Calculated properties

crystal, space group, method, ρ_calc [g cm⁻³], energy relative to competing phases [meV per atom], crystal binding energy relative to isolated atoms [eV atom⁻¹], density of states at the Fermi level [per eV per atom]
Ba2NbMoO6, Pm-3m, r2SCAN, 6.81, 16, 6.23, 0.11